Simulation summary

r²SCAN+U run on Ac3CuMn2O9 (No. 164) finished: nearest neighbours (Mn–O) = 1.91 Å, nearest neighbours (Cu–O) = 2.03 Å, nearest neighbours (Ac–O) = 2.77 Å
r²SCAN+U run on Ni3Ti(PO4)4 (Pm) finished: formation energy = -2.14 eV/atom